reaction Ni(CH2CHCH2)(Cp)* → Ni(CH2CHCH)(Cp)* + H* on Ni/Si-terminated NiSi(111) precovered with 3.5 CH3 per nm², simulation cell of 1.16 nm² in the surface plane; RPBE//rev-vdW-DF2 (remark: the layer rearranges into a higher form than its reference, and a lower one may exist; DFT didn't follow the whole path); ETS relative to the gas-phase reactant 1.63 eV
the reaction Ru(Me-amd)2(CO)2* → Ru(Me-amd)(CO)2* + Me-amd* on Al-terminated RuAl(100) precovered with 1.9 CH3CH(CH2)CH3 per nm², 1.61 nm² cell, Me-amd: N,N'-dimethylacetamidinate; RPBE//rev-vdW-DF2 (remark: the barrier may be far too high, as the path may not begin at the reactant's lowest pose; DFT didn't follow the whole path); ETS relative to the gas-phase reactant 1.15 eV